Computed values

rhombohedral AgInNCl in #160 by LAK (remark: doubtful: the gap is so narrow that the bands may be inverted) => average electron effective mass 0.06 m_e
NaAsF6 in Fm-3m by GGA-PBEsol => static ε_r 3.4